DFT results

When the gas-phase reaction Ge(OiPr)4 + H2S → Ge(OiPr)3(SH) + iPrOH is calculated with ωB97M(2)//PBE0-D3(BJ) (remark: not checked against measurements), the reaction enthalpy at 298 K is 2.0 kJ/mol.
We ran HSE06-D3//r2SCAN+rVV10 on pyridine adsorbed on bare AlN(10-10) (associative (non-dissociative) adsorption at 1.08 nm⁻²) (remark: not checked against measurements) and found that its adsorption energy (negative if bound) is -2.07 eV.
We ran LC-ωPBE-D3(BJ)/SMD//B3LYP-D4 on the reaction in which water breaks the Si-Cl bond of aqueous SiCl$_{2}$(OH)-Cl (associative pathway in pure water, 3 extra explicit H2O) (remark: this method missed its lab check; in ωB97M-V/SMD it lies below a neighboring minimum, so is no barrier from that side) and found that its Gibbs energy of the second transition state relative to the separated reactants (H transfer, 25 °C) is 16.6 kJ/mol.
When substitutional Ca on the Si site in zinc-blende Ge$_{0.5}$Si$_{0.5}$ (chemical potentials referenced to the elemental phases) is calculated with HSE (remark: not checked against measurements), the formation energy with Fermi level in mid gap is 2.55 eV, the most stable charge with Fermi level in mid gap is -1 e, the formation energy with Fermi level at valence band top (charge -1) is 3.10 eV and the formation energy with Fermi level at valence band top (charge -2) is 3.71 eV.
When the gas-phase reaction GeH3(OEt) → GeH3(OH) + C2H4 is calculated with transition-state theory on CCSD(T)//PBE0-D3(BJ) (remark: not checked against measurements), the log10 of the high-pressure rate constant in s⁻¹ (200 °C) is -15.8, the log10 of the high-pressure rate constant in s⁻¹ (300 °C) is -10.6 and the log10 of the high-pressure rate constant in s⁻¹ (400 °C) is -7.0.
We ran HSE on a Si–Ge defect pair (Si$_\text{i}$–Ge$_\text{Si}$) in Si (charge -1, spin 1/2, about Cs symmetry, nucleus: Si with 4 Si at 2.35 to 2.36 Å, 4.33 Å from the atom with the most spin, mean of 2 alike) (remark: probably depends on the cell's size; sensitive to the k-mesh) and found that its net spin on the atom (in its Voronoi cell) is 0.027 electrons, its net s spin on the atom (in its PAW sphere) is 0.010 electrons, its net p spin on the atom (in its PAW sphere) is 0.006 electrons and its net d spin on the atom (in its PAW sphere) is 0.001 electrons.
We ran r²SCAN on substitutional Cl at the Ni site of the Σ5 (210)[001] symmetric tilt grain boundary in CsCl-type NiAl (Ni substitutional site, 0.3 Å off the boundary plane, 1 solute/0.73 nm²) (remark: not checked against measurements) and found that its segregation energy from a substitutional site in bulk NiAl (negative if bound) is -1.33 eV.
We ran r2SCAN+rVV10 on an O atom (bonded to Mo) of intact adsorbed MoOCl4 on α-cristobalite SiO2(101) with 4.9 single silanols per nm² (coverage 0.61 per nm²) and found that its bond length O-Mo is 1.65 Å and its height above the adsorbate-free surface's top heavy atom is 3.6 Å.
We ran HSE on missing O atom with F added, near the boundary of amorphous HfO$_{2}$ on amorphous In$_{3}$GaZn$_{2}$O$_{8}$ (2.9 angstroms inside the In$_{3}$GaZn$_{2}$O$_{8}$ (amorphous) from interface 1) (remark: one site in one model) and found that its net spin moment (charge state +1) is 0.00 μB, its length of the F atom's shortest bond, to In (charge state +1) is 2.133 Å and its intrinsic atomic orbital (IAO) charge of the F atom (charge state +1) is -0.49 e.
When an inhibitor layer of thiophene (bound by thiophene → C4H4S*) on bare W(110) surface (in-plane cell area 1.48 nm²) is calculated with rev-vdW-DF2//r2SCAN+rVV10 (remark: r2SCAN+rVV10 missed its lab check on layers' densities and losses), the saturation coverage (until sites run out or further molecules gain over 2.0 eV less than the first) is 2.7 molecules per nm².
When zinc blende GaN doped with 29.2% Sc on the cation sites (zero pressure, one Ga$_{34}$Sc$_{14}$N$_{48}$ SQS) is calculated with r2SCAN+rVV10, the lattice constant a is 4.599 Å.
We ran harmonic transition-state theory on optB88-vdW//rev-vdW-DF2 on the reaction CH3CH2CH2CH* → CH3CH2CH2C* + H* on Si-terminated ZrSi2(021) (axes c < a < b) (remark: the same calculation in rev-vdW-DF2 missed its lab check on barriers) and found that its log10 of the forward rate constant in s⁻¹ (200 °C) is 5.4, its log10 of the forward rate constant in s⁻¹ (300 °C) is 6.7, its log10 of the forward rate constant in s⁻¹ (400 °C) is 7.6 and its log10 of the backward rate constant in s⁻¹ (300 °C, per site at unit coverages) is 3.8.